First-principles data

## AgInSe$_{3}$Zn [Cm, monoclinic]
r2SCAN results
formation energy: -0.62 eV/atom

## DyRbTe$_{3}$Zn [Cmcm, orthorhombic]
r2SCAN results
formation energy: -1.30 eV/atom

## In$_{7}$La$_{24}$O$_{48}$Sb [Cm, monoclinic]
r²SCANh results
formation energy: -3.22 eV/atom

## Pd$_{2}$Rh$_{3}$ [R$\bar{3}$m, rhombohedral]
r²SCAN+rVV10 results
formation energy: 0.03 eV/atom